Boltzmann equation in r2SCAN, with La's mass set to 157.2 predicts that hexagonal lanthanum oxide (temperature: 300, mass of: La, mass: 157.2) has a share of the lattice thermal conductivity that is tunnelling between modes at 300 K by the Boltzmann equation in r2SCAN, with one element's mass changed of 7.00 %, a share of the heat-carrying phonons' scattering that is by four-phonon collisions at 300 K by the Boltzmann equation in r2SCAN, with one element's mass changed of 16.0 %, a free path beyond which half of the heat is carried at 300 K by the Boltzmann equation in r2SCAN, with one element's mass changed of 12.2 nm, a lattice thermal conductivity along a at 300 K by the Boltzmann equation in r2SCAN, with one element's mass changed of 4.06 W/(m K), a lattice thermal conductivity along b at 300 K by the Boltzmann equation in r2SCAN, with one element's mass changed of 4.06 W/(m K) and a lattice thermal conductivity along c at 300 K by the Boltzmann equation in r2SCAN, with one element's mass changed of 3.94 W/(m K).